First-principles data

r²SCAN run on monoclinic MgZnPbSnS₄ (space group P2/m), uniaxial strain ε = +2.4% along [010] finished: energy difference ΔE with respect to the unstrained lattice = 2.358 meV per atom, axial stress under uniaxial loading (tensile positive) = 1.455 GPa
r²SCAN run on trigonal SnGe (space group P3m1), +0.75% equibiaxial strain in (112̄0) finished: energy difference ΔE with respect to the unstrained lattice = 1.254 meV per atom, mean biaxial stress (tension positive) = 0.918 GPa
LDA run on ZnTe (space group F-43m), +1.6% uniaxial strain along [111], other dimensions held finished: energy difference ΔE with respect to the unstrained lattice = 1.978 meV per atom, axial stress under uniaxial loading (tensile positive) = 1.423 GPa
r2SCAN-L run on monoclinic GaAlB₂N₄ (space group Pm), biaxially strained by +3% in the (010) plane, cell otherwise fixed finished: energy difference ΔE with respect to the unstrained lattice = 30.83 meV per atom, mean biaxial stress (tension positive) = 18.91 GPa
BEEF-vdW run on Pt3TeS5 (space group Cm), -1.5% uniaxial strain along [010] (remark: doubtful: it relaxed to a cell whose proportions differ from the given one's by over 8%) finished: energy difference ΔE with respect to the unstrained lattice = 1.857 meV per atom, axial stress under uniaxial loading (tensile positive) = -1.725 GPa
WC run on monoclinic Ca₄PCl₅ (space group C2/m), uniaxial strain ε = -1% along [100] finished: energy difference ΔE with respect to the unstrained lattice = 0.545 meV per atom, axial stress under uniaxial loading (tensile positive) = -0.660 GPa
PET-MAD-S 1.6+D3(BJ) (machine-learned potential) run on AgCuHgGeSe4 (space group I-4), +1% biaxial strain in the (100) plane finished: energy difference ΔE with respect to the unstrained lattice = 0.663 meV per atom, mean biaxial stress (tension positive) = 0.440 GPa
LDA run on Sr2AlNbO6 (space group Fm-3m), +1% biaxial strain in the (110) plane, other dimensions held finished: energy difference ΔE with respect to the unstrained lattice = 2.963 meV per atom, mean biaxial stress (tension positive) = 4.458 GPa
PET-OMat-S+D3(BJ) (machine-learned potential) run on orthorhombic Al₄P₂AsSb (space group Amm2), -0.75% equibiaxial strain in (001) finished: energy difference ΔE with respect to the unstrained lattice = 0.801 meV per atom, mean biaxial stress (tension positive) = -0.753 GPa
PET-OMat-S (machine-learned potential) run on tetragonal PbTiO3 (space group P4mm), +3.6% shear strain between [100] and [001] finished: energy difference ΔE with respect to the unstrained lattice = 1.968 meV per atom, σ_shear = 1.246 GPa
r2SCAN+D3(BJ) run on rhombohedral InGa₃Te₂Se₂ (space group R3m), +0.5% equibiaxial strain in (0001) finished: energy difference ΔE with respect to the unstrained lattice = 0.423 meV per atom, mean biaxial stress (tension positive) = 0.468 GPa
r²SCAN run on In2GaAlP4 (space group Cm), -2.4% biaxial strain in the (100) plane finished: energy difference ΔE with respect to the unstrained lattice = 14.27 meV per atom, mean biaxial stress (tension positive) = -4.278 GPa